DFT results

Calculations on Na₂LuMoO₄(PO₄) (space group Ibca) with r²SCAN yield an electron effective mass of 4.50 m0. Calculations on Cu₂AlBSe₄ (space group I4̄) with r²SCAN yield an electron effective mass of 0.19 m0. Calculations on NaTiSnCl₆ (space group C2/c) with r²SCAN+U+rVV10 yield an electron effective mass of 13.00 m0. Calculations on Ba₂MoO₅ (space group I4mm) with r²SCAN yield an electron effective mass of 3.40 m0. With r²SCAN+U, we obtain for MgCrSF₅ (space group P1̄) an electron effective mass of 1.80 m0. With r²SCAN, we obtain for superfluorous phase B (Mg₁₀Si₃O₁₄F₄) an electron effective mass of 0.43 m0. Calculations on NaSeO2Br (space group P21/m) with r²SCAN yield an electron effective mass of 0.55 m0. With r²SCAN+rVV10, we obtain for Sr₃GeAs₄ (space group Pnma) an electron effective mass of 0.42 m0. With r²SCAN, we obtain for K₂N₂SO₅ (space group Pnma) an electron effective mass of 8.30 m0. Calculations on RbMnPaN₃ (space group P2₁/m) with r²SCAN yield an electron effective mass of 2.70 m0. Calculations on SrBiO₂Cl (space group Cmcm) with r²SCAN yield an electron effective mass of 0.72 m0. Calculations on Y₂MgHfO₆ (space group P2₁/c) with r²SCAN yield an electron effective mass of 1.30 m0.